Simulation summary

Task: estimate the HSE result for orthorhombic Na$_2$MgCl$_2$Br$_2$ (space group Cmmm).
Answer: computed band gap 5.81 eV

Task: estimate the HSE result for the (100) surface of Li3BrI2 (space group Imm2) (10.9 Å film).
Answer: computed band gap 5.48 eV